Relaxed structures from a DFT study of interstitial C at the threading edge (a-type) dislocation in AlN (P63mc)

They can include metastable forms and reference structures, such as a clean host or a free molecule. Learned potentials proposed many of the starting structures, and made any amorphous part.

The defect in the perfect supercell (Al336CN336, charge -1, net moment 1 μB), relaxed in r2SCAN:
673
Lattice="17.088 -18.8346 0 20.1949 18.8346 0 0 0 9.9566" pbc="T T T"
Al 1.486 -0.953 0.03
C 1.813 1.017 0.068
Al 3.367 1.988 0.112
N 17 -17.015 1.899
N 15.526 -14.336 1.859
N 18.657 -14.348 1.869
N 21.788 -14.303 1.887
N 10.872 -11.657 1.881
N 13.978 -11.654 1.877
N 17.089 -11.655 1.877
N 20.203 -11.649 1.882
N 23.323 -11.635 1.887
N 9.321 -8.967 1.884
N 12.427 -8.966 1.882
N 15.535 -8.966 1.882
N 18.642 -8.964 1.883
N 21.753 -8.961 1.885
N 24.865 -8.957 1.887
N 7.768 -6.278 1.885
N 10.875 -6.277 1.885
N 13.981 -6.277 1.885
N 17.088 -6.277 1.885
N 20.195 -6.275 1.886
N 23.303 -6.273 1.887
N 26.411 -6.273 1.887
N 29.515 -6.278 1.886
N 6.215 -3.588 1.884
N 9.323 -3.587 1.886
N 12.429 -3.588 1.886
N 15.535 -3.588 1.886
N 18.641 -3.587 1.887
N 21.747 -3.586 1.887
N 24.853 -3.585 1.886
N 27.959 -3.586 1.885
N 31.061 -3.591 1.884
N 4.66 -0.887 1.88
N 7.775 -0.894 1.888
N 10.88 -0.897 1.888
N 13.985 -0.898 1.888
N 17.089 -0.898 1.887
N 20.194 -0.897 1.887
N 23.299 -0.896 1.887
N 26.403 -0.895 1.885
N 29.506 -0.896 1.883
N 32.606 -0.901 1.879
N 35.706 -0.916 1.862
N 6.269 1.805 1.889
N 9.348 1.799 1.889
N 12.441 1.794 1.888
N 15.541 1.792 1.888
N 18.644 1.792 1.888
N 21.747 1.793 1.887
N 24.851 1.795 1.886
N 27.952 1.796 1.883
N 31.049 1.796 1.88
N 34.135 1.796 1.873
N 7.792 4.499 1.89
N 10.889 4.489 1.889
N 13.989 4.483 1.888
N 17.092 4.481 1.888
N 20.196 4.482 1.887
N 23.301 4.483 1.886
N 26.406 4.485 1.884
N 29.51 4.487 1.881
N 32.615 4.489 1.877
N 9.334 7.184 1.888
N 12.435 7.177 1.888
N 15.538 7.17 1.888
N 18.643 7.169 1.887
N 21.749 7.17 1.886
N 24.855 7.173 1.885
N 27.961 7.176 1.884
N 10.88 9.87 1.887
N 13.982 9.863 1.887
N 17.085 9.853 1.887
N 20.195 9.855 1.886
N 23.303 9.859 1.885
N 26.41 9.863 1.884
N 15.529 12.548 1.885
N 18.63 12.529 1.885
N 21.747 12.54 1.885
N 24.859 12.545 1.883
N 17.076 15.233 1.883
N 20.168 15.188 1.885
N 23.311 15.216 1.87
N 1.522 -1.045 1.955
N 3.267 1.89 2.015
Al 1.595 0.877 2.16
Al 17.086 -15.238 2.449
Al 13.982 -15.249 2.458
Al 20.23 -15.19 2.517
Al 12.428 -12.556 2.467
Al 15.534 -12.556 2.462
Al 18.645 -12.557 2.461
Al 21.767 -12.528 2.479
Al 10.874 -9.865 2.472
Al 13.981 -9.865 2.47
Al 17.089 -9.867 2.47
Al 20.197 -9.861 2.473
Al 23.31 -9.85 2.478
Al 26.415 -9.859 2.477
Al 9.32 -7.173 2.474
Al 12.427 -7.175 2.473
Al 15.534 -7.176 2.473
Al 18.641 -7.175 2.474
Al 21.749 -7.171 2.475
Al 24.858 -7.167 2.477
Al 27.963 -7.172 2.477
Al 4.662 -4.492 2.471
Al 7.765 -4.482 2.474
Al 10.873 -4.484 2.475
Al 13.981 -4.485 2.475
Al 17.088 -4.485 2.475
Al 20.194 -4.484 2.476
Al 23.301 -4.482 2.476
Al 26.408 -4.481 2.476
Al 29.513 -4.484 2.475
Al 3.114 -1.825 2.47
Al 6.208 -1.789 2.469
Al 9.321 -1.793 2.476
Al 12.429 -1.795 2.477
Al 15.536 -1.796 2.477
Al 18.642 -1.795 2.477
Al 21.748 -1.793 2.476
Al 24.853 -1.792 2.476
Al 27.958 -1.793 2.474
Al 31.062 -1.796 2.471
Al 34.164 -1.801 2.466
Al 4.722 0.899 2.517
Al 7.796 0.899 2.482
Al 10.888 0.896 2.479
Al 13.988 0.895 2.478
Al 17.091 0.895 2.478
Al 20.196 0.896 2.477
Al 23.301 0.897 2.476
Al 26.405 0.898 2.475
Al 29.507 0.897 2.472
Al 32.604 0.895 2.469
Al 35.692 0.879 2.454
Al 6.231 3.598 2.477
Al 9.334 3.592 2.479
Al 12.436 3.587 2.478
Al 15.539 3.586 2.478
Al 18.644 3.586 2.477
Al 21.75 3.587 2.476
Al 24.855 3.588 2.475
Al 27.961 3.589 2.473
Al 31.067 3.588 2.468
Al 7.779 6.289 2.478
Al 10.882 6.281 2.478
Al 13.985 6.276 2.478
Al 17.091 6.275 2.477
Al 20.197 6.276 2.476
Al 23.303 6.278 2.475
Al 26.41 6.279 2.474
Al 29.516 6.279 2.471
Al 12.43 8.97 2.477
Al 15.534 8.963 2.477
Al 18.642 8.964 2.476
Al 21.75 8.966 2.475
Al 24.857 8.968 2.474
Al 27.963 8.969 2.473
Al 17.081 11.647 2.477
Al 13.979 11.657 2.476
Al 20.193 11.652 2.474
Al 23.302 11.656 2.474
Al 26.41 11.658 2.474
Al 15.528 14.345 2.473
Al 18.624 14.323 2.478
Al 21.745 14.344 2.469
Al 20.152 16.987 2.476
N 17.089 -15.213 4.336
N 1.559 0.895 4.279
N 35.691 0.875 4.34
N 13.978 -15.246 4.359
N 20.209 -15.202 4.4
N 12.426 -12.554 4.367
N 15.532 -12.548 4.363
N 18.645 -12.543 4.364
N 21.762 -12.535 4.377
N 10.874 -9.864 4.372
N 13.98 -9.862 4.37
N 17.089 -9.86 4.37
N 20.198 -9.857 4.373
N 23.309 -9.852 4.376
N 26.413 -9.86 4.377
N 9.321 -7.174 4.374
N 12.427 -7.173 4.373
N 15.535 -7.173 4.373
N 18.642 -7.171 4.374
N 21.75 -7.169 4.375
N 24.857 -7.167 4.376
N 27.962 -7.173 4.376
N 4.665 -4.494 4.372
N 7.77 -4.485 4.374
N 10.876 -4.484 4.375
N 13.982 -4.484 4.375
N 17.088 -4.484 4.375
N 20.195 -4.482 4.375
N 23.301 -4.481 4.376
N 26.406 -4.481 4.375
N 29.51 -4.486 4.374
N 3.141 -1.818 4.356
N 6.223 -1.795 4.372
N 9.327 -1.793 4.377
N 12.432 -1.794 4.377
N 15.537 -1.795 4.376
N 18.642 -1.794 4.376
N 21.747 -1.793 4.376
N 24.852 -1.792 4.375
N 27.956 -1.793 4.374
N 31.057 -1.797 4.371
N 34.158 -1.804 4.369
N 4.702 0.887 4.402
N 7.788 0.899 4.382
N 10.887 0.897 4.378
N 13.988 0.895 4.377
N 17.092 0.895 4.377
N 20.196 0.896 4.376
N 23.3 0.897 4.375
N 26.403 0.897 4.374
N 29.505 0.897 4.371
N 32.604 0.894 4.368
N 6.229 3.596 4.376
N 9.333 3.592 4.378
N 12.436 3.587 4.378
N 15.539 3.585 4.377
N 18.644 3.585 4.377
N 21.749 3.586 4.376
N 24.854 3.587 4.375
N 27.959 3.589 4.372
N 31.064 3.589 4.368
N 7.778 6.287 4.377
N 10.881 6.281 4.378
N 13.985 6.276 4.377
N 17.09 6.274 4.377
N 20.196 6.275 4.376
N 23.303 6.276 4.375
N 26.409 6.278 4.374
N 29.514 6.28 4.371
N 12.429 8.969 4.377
N 15.533 8.963 4.377
N 18.641 8.963 4.376
N 21.749 8.964 4.375
N 24.856 8.966 4.374
N 27.963 8.969 4.373
N 17.08 11.648 4.376
N 13.977 11.655 4.375
N 20.192 11.651 4.374
N 23.303 11.654 4.374
N 26.411 11.656 4.374
N 15.524 14.342 4.373
N 18.626 14.33 4.376
N 21.746 14.343 4.371
N 20.148 17.007 4.358
Al 17.078 -17.042 4.827
Al 1.546 -0.914 4.83
Al 15.536 -14.35 4.947
Al 3.104 1.794 4.879
Al 18.639 -14.342 4.96
Al 21.766 -14.334 4.973
Al 10.875 -11.659 4.959
Al 13.982 -11.659 4.956
Al 17.089 -11.66 4.954
Al 20.197 -11.656 4.961
Al 23.313 -11.648 4.966
Al 9.321 -8.968 4.962
Al 12.428 -8.968 4.961
Al 15.535 -8.969 4.96
Al 18.642 -8.968 4.961
Al 21.75 -8.965 4.964
Al 24.861 -8.961 4.966
Al 7.766 -6.276 4.963
Al 10.873 -6.277 4.963
Al 13.981 -6.279 4.963
Al 17.088 -6.279 4.963
Al 20.195 -6.277 4.964
Al 23.302 -6.275 4.965
Al 26.411 -6.274 4.965
Al 29.516 -6.277 4.965
Al 6.212 -3.585 4.962
Al 9.319 -3.586 4.965
Al 12.427 -3.588 4.965
Al 15.534 -3.589 4.965
Al 18.641 -3.588 4.965
Al 21.748 -3.587 4.965
Al 24.854 -3.586 4.965
Al 27.961 -3.586 4.964
Al 31.066 -3.588 4.962
Al 4.663 -0.902 4.973
Al 7.768 -0.896 4.966
Al 10.876 -0.897 4.967
Al 13.983 -0.898 4.966
Al 17.089 -0.898 4.966
Al 20.195 -0.897 4.966
Al 23.301 -0.896 4.965
Al 26.406 -0.895 4.964
Al 29.512 -0.896 4.962
Al 32.616 -0.899 4.958
Al 35.72 -0.904 4.96
Al 6.231 1.801 4.977
Al 9.333 1.797 4.968
Al 12.435 1.794 4.968
Al 15.539 1.792 4.967
Al 18.643 1.793 4.966
Al 21.748 1.794 4.966
Al 24.854 1.795 4.964
Al 27.958 1.795 4.962
Al 31.063 1.794 4.959
Al 34.17 1.789 4.951
Al 7.777 4.49 4.966
Al 10.882 4.487 4.968
Al 13.986 4.483 4.967
Al 17.091 4.483 4.967
Al 20.197 4.483 4.966
Al 23.303 4.485 4.965
Al 26.409 4.486 4.963
Al 29.515 4.485 4.96
Al 32.624 4.483 4.953
Al 9.328 7.18 4.967
Al 12.433 7.176 4.967
Al 15.537 7.172 4.967
Al 18.643 7.172 4.966
Al 21.75 7.174 4.965
Al 24.856 7.176 4.964
Al 27.963 7.176 4.962
Al 10.878 9.869 4.966
Al 13.983 9.865 4.966
Al 17.087 9.86 4.966
Al 20.195 9.863 4.965
Al 23.302 9.865 4.964
Al 26.409 9.866 4.963
Al 18.637 12.546 4.965
Al 15.532 12.553 4.964
Al 21.747 12.555 4.961
Al 24.855 12.555 4.963
Al 17.082 15.242 4.961
Al 20.184 15.238 4.967
Al 23.301 15.243 4.963
N 17.023 -17.007 6.71
N 1.547 -0.959 6.717
N 15.525 -14.341 6.846
N 3.099 1.799 6.819
N 34.155 1.795 6.848
N 18.642 -14.345 6.858
N 21.773 -14.334 6.863
N 10.872 -11.657 6.859
N 13.979 -11.655 6.856
N 17.09 -11.656 6.855
N 20.199 -11.654 6.862
N 23.317 -11.645 6.863
N 9.32 -8.967 6.862
N 12.427 -8.966 6.861
N 15.535 -8.967 6.86
N 18.643 -8.965 6.861
N 21.752 -8.963 6.864
N 24.863 -8.96 6.865
N 7.767 -6.276 6.863
N 10.874 -6.277 6.863
N 13.981 -6.277 6.863
N 17.088 -6.277 6.863
N 20.195 -6.276 6.864
N 23.303 -6.274 6.865
N 26.411 -6.274 6.865
N 29.515 -6.278 6.864
N 6.213 -3.583 6.863
N 9.321 -3.586 6.864
N 12.429 -3.588 6.865
N 15.535 -3.588 6.865
N 18.641 -3.587 6.865
N 21.747 -3.586 6.865
N 24.854 -3.585 6.865
N 27.959 -3.586 6.863
N 31.064 -3.59 6.862
N 4.657 -0.892 6.872
N 7.768 -0.895 6.867
N 10.877 -0.897 6.867
N 13.984 -0.898 6.866
N 17.089 -0.898 6.866
N 20.194 -0.897 6.865
N 23.299 -0.896 6.865
N 26.404 -0.896 6.863
N 29.509 -0.897 6.861
N 32.613 -0.9 6.857
N 35.724 -0.899 6.862
N 6.23 1.808 6.87
N 9.335 1.799 6.866
N 12.437 1.794 6.866
N 15.54 1.792 6.866
N 18.643 1.792 6.866
N 21.748 1.793 6.865
N 24.851 1.794 6.864
N 27.954 1.795 6.861
N 31.055 1.796 6.857
N 7.785 4.495 6.866
N 10.886 4.489 6.867
N 13.988 4.483 6.866
N 17.092 4.482 6.866
N 20.196 4.482 6.865
N 23.301 4.484 6.864
N 26.406 4.485 6.863
N 29.511 4.487 6.86
N 32.615 4.488 6.853
N 9.332 7.183 6.866
N 12.435 7.176 6.866
N 15.538 7.171 6.866
N 18.643 7.17 6.865
N 21.749 7.172 6.864
N 24.855 7.174 6.864
N 27.961 7.176 6.862
N 10.879 9.87 6.865
N 13.983 9.864 6.865
N 17.087 9.857 6.864
N 20.195 9.858 6.864
N 23.302 9.861 6.863
N 26.409 9.865 6.863
N 18.636 12.541 6.863
N 21.746 12.546 6.861
N 15.531 12.551 6.864
N 24.856 12.553 6.863
N 17.08 15.24 6.86
N 20.185 15.229 6.862
N 23.3 15.236 6.861
Al 1.489 0.872 7.169
Al 13.978 -15.25 7.437
Al 17.083 -15.266 7.406
Al 20.206 -15.247 7.433
Al 12.428 -12.556 7.445
Al 15.536 -12.558 7.441
Al 10.874 -9.865 7.45
Al 13.981 -9.866 7.448
Al 17.089 -9.868 7.449
Al 3.077 -1.783 7.426
Al 31.066 -1.794 7.45
Al 34.174 -1.795 7.448
Al 4.65 0.914 7.444
Al 29.51 0.898 7.449
Al 32.615 0.896 7.444
Al 35.732 0.904 7.433
Al 31.067 3.588 7.446
Al 29.516 6.279 7.449
Al 21.742 14.348 7.45
Al 18.643 -12.561 7.452
Al 21.759 -12.544 7.45
Al 20.196 -9.864 7.452
Al 23.308 -9.856 7.454
Al 26.414 -9.86 7.455
Al 9.319 -7.172 7.452
Al 12.426 -7.175 7.452
Al 15.534 -7.176 7.452
Al 18.641 -7.175 7.452
Al 21.749 -7.172 7.454
Al 24.858 -7.169 7.454
Al 27.964 -7.172 7.455
Al 4.656 -4.481 7.45
Al 7.762 -4.479 7.453
Al 10.872 -4.483 7.454
Al 13.98 -4.485 7.454
Al 17.087 -4.485 7.454
Al 20.194 -4.484 7.454
Al 23.301 -4.482 7.454
Al 26.409 -4.481 7.454
Al 29.514 -4.483 7.453
Al 6.203 -1.785 7.461
Al 9.317 -1.792 7.455
Al 12.428 -1.794 7.455
Al 15.535 -1.795 7.455
Al 18.642 -1.795 7.455
Al 21.748 -1.793 7.455
Al 24.854 -1.792 7.454
Al 27.96 -1.792 7.452
Al 7.775 0.901 7.454
Al 10.881 0.897 7.456
Al 13.986 0.895 7.456
Al 17.091 0.895 7.455
Al 20.196 0.896 7.455
Al 23.301 0.897 7.454
Al 26.406 0.898 7.452
Al 6.227 3.598 7.459
Al 9.331 3.591 7.456
Al 12.434 3.587 7.456
Al 15.539 3.586 7.456
Al 18.644 3.586 7.455
Al 21.75 3.587 7.455
Al 24.855 3.588 7.453
Al 27.961 3.589 7.451
Al 7.777 6.287 7.455
Al 10.881 6.281 7.456
Al 13.985 6.277 7.456
Al 17.091 6.276 7.455
Al 20.197 6.277 7.455
Al 23.303 6.278 7.454
Al 26.409 6.279 7.452
Al 12.431 8.97 7.455
Al 15.535 8.965 7.455
Al 18.642 8.966 7.454
Al 21.749 8.968 7.453
Al 24.856 8.97 7.453
Al 27.962 8.97 7.452
Al 13.981 11.659 7.454
Al 17.085 11.653 7.453
Al 20.193 11.656 7.453
Al 23.301 11.66 7.451
Al 26.407 11.661 7.452
Al 15.532 14.348 7.452
Al 18.636 14.342 7.451
Al 20.207 17.044 7.454
N 1.062 0.576 8.899
N 17.087 -15.258 9.313
N 13.968 -15.241 9.338
N 20.281 -15.138 9.326
N 12.424 -12.551 9.345
N 15.535 -12.552 9.34
N 21.779 -12.5 9.347
N 10.873 -9.863 9.35
N 13.981 -9.863 9.348
N 17.089 -9.864 9.348
N 4.66 -4.486 9.348
N 3.08 -1.788 9.334
N 31.054 -1.798 9.349
N 34.147 -1.81 9.343
N 4.752 0.935 9.342
N 29.498 0.896 9.348
N 32.583 0.893 9.342
N 35.64 0.896 9.34
N 31.061 3.59 9.347
N 29.513 6.281 9.349
N 18.612 14.308 9.348
N 21.744 14.329 9.35
N 18.646 -12.556 9.35
N 20.197 -9.856 9.351
N 26.415 -9.857 9.355
N 23.314 -9.841 9.352
N 9.32 -7.173 9.352
N 12.427 -7.173 9.351
N 15.535 -7.174 9.351
N 18.641 -7.171 9.352
N 21.749 -7.168 9.353
N 24.858 -7.164 9.354
N 27.962 -7.172 9.354
N 7.765 -4.48 9.353
N 10.874 -4.484 9.353
N 13.982 -4.484 9.353
N 17.088 -4.484 9.353
N 20.194 -4.482 9.354
N 23.3 -4.48 9.354
N 26.406 -4.48 9.353
N 29.509 -4.486 9.352
N 6.204 -1.782 9.359
N 9.323 -1.794 9.355
N 12.431 -1.795 9.355
N 15.537 -1.795 9.355
N 18.642 -1.794 9.354
N 21.747 -1.793 9.354
N 24.851 -1.792 9.353
N 27.954 -1.793 9.352
N 7.814 0.898 9.351
N 10.895 0.896 9.354
N 13.991 0.895 9.355
N 17.092 0.895 9.355
N 20.196 0.896 9.355
N 23.299 0.897 9.354
N 26.401 0.897 9.352
N 6.25 3.612 9.361
N 9.342 3.593 9.356
N 12.439 3.587 9.356
N 15.54 3.585 9.355
N 18.644 3.585 9.355
N 21.749 3.586 9.354
N 24.854 3.588 9.353
N 27.957 3.589 9.351
N 7.784 6.295 9.355
N 10.884 6.282 9.355
N 13.985 6.275 9.355
N 17.09 6.274 9.355
N 20.197 6.274 9.354
N 23.303 6.276 9.353
N 26.408 6.278 9.352
N 12.43 8.969 9.355
N 15.532 8.961 9.354
N 18.641 8.961 9.354
N 21.75 8.963 9.353
N 24.857 8.966 9.352
N 27.962 8.97 9.351
N 17.076 11.641 9.352
N 20.192 11.646 9.353
N 13.976 11.655 9.353
N 23.304 11.652 9.351
N 26.41 11.659 9.352
N 15.521 14.34 9.351
N 20.139 16.943 9.361
Al 17.008 -17.045 9.939
Al 15.537 -14.355 9.916
Al 18.661 -14.378 9.922
Al 21.804 -14.276 9.942
Al 10.874 -11.657 9.938
Al 13.983 -11.661 9.934
Al 17.092 -11.665 9.933
Al 20.198 -11.655 9.938
Al 23.325 -11.629 9.944
Al 9.32 -8.966 9.94
Al 12.428 -8.969 9.939
Al 15.536 -8.971 9.938
Al 18.641 -8.968 9.94
Al 21.751 -8.963 9.941
Al 24.864 -8.955 9.944
Al 7.764 -6.273 9.941
Al 10.873 -6.277 9.941
Al 13.981 -6.279 9.941
Al 17.087 -6.279 9.942
Al 20.194 -6.277 9.942
Al 23.303 -6.274 9.943
Al 26.411 -6.272 9.944
Al 29.516 -6.277 9.943
Al 6.204 -3.577 9.94
Al 9.317 -3.586 9.943
Al 12.427 -3.589 9.943
Al 15.534 -3.589 9.943
Al 18.641 -3.588 9.943
Al 21.747 -3.586 9.943
Al 24.854 -3.585 9.943
Al 27.961 -3.585 9.942
Al 31.065 -3.589 9.94
Al 4.625 -0.86 9.934
Al 7.763 -0.894 9.943
Al 10.875 -0.898 9.944
Al 13.983 -0.899 9.944
Al 17.089 -0.898 9.944
Al 20.195 -0.897 9.944
Al 23.3 -0.896 9.943
Al 26.405 -0.895 9.942
Al 29.509 -0.896 9.939
Al 32.611 -0.899 9.934
Al 35.715 -0.912 9.915
Al 6.284 1.808 9.945
Al 9.348 1.798 9.946
Al 12.44 1.793 9.945
Al 15.54 1.792 9.945
Al 18.644 1.793 9.945
Al 21.748 1.794 9.944
Al 24.852 1.795 9.943
Al 27.955 1.795 9.94
Al 31.051 1.795 9.937
Al 34.13 1.795 9.933
Al 7.795 4.501 9.949
Al 10.888 4.489 9.946
Al 13.988 4.483 9.946
Al 17.092 4.482 9.945
Al 20.197 4.483 9.944
Al 23.302 4.484 9.943
Al 26.408 4.486 9.941
Al 29.513 4.487 9.938
Al 32.619 4.488 9.933
Al 9.334 7.185 9.945
Al 12.434 7.177 9.945
Al 15.537 7.171 9.945
Al 18.643 7.171 9.944
Al 21.75 7.173 9.943
Al 24.856 7.175 9.942
Al 27.962 7.177 9.94
Al 10.88 9.87 9.944
Al 13.983 9.864 9.944
Al 17.085 9.856 9.944
Al 20.195 9.859 9.943
Al 23.303 9.864 9.942
Al 26.409 9.868 9.941
Al 18.63 12.534 9.942
Al 21.748 12.547 9.942
Al 15.531 12.551 9.942
Al 24.853 12.559 9.94
Al 17.08 15.237 9.937
Al 20.168 15.193 9.946
Al 23.292 15.252 9.928
